Computed values

crystal & symmetry & method & ΔE$_{mix}$ vs. F$\bar{4}$3m GaP and F$\bar{4}$3m AlP [meV/atom] \\
\hline
Al$_3$GaP$_4$ & P$\bar{4}$3m & GFN1-xTB (tight binding) & -35.15 \\